DFT results

compound & system & functional & remark & mean Ag–Ag back-bond ICOHP before modification (intact bonds, lifted surface Ag bonded to 4 added F) [eV] & avg. ICOHP, intact back bonds to Ag (modified surface, lifted surface Ag bonded to 4 added F) [eV] \\
\hline
F-adsorbed Ag(111) (θ = 10.4 F/nm², initially adsorbate-free surface) & 0.86 nm² surface cell & r2SCAN+rVV10 & a rebuilt layer, which a real surface needn't reach; from a provisional projection & -0.67 & -0.17 \\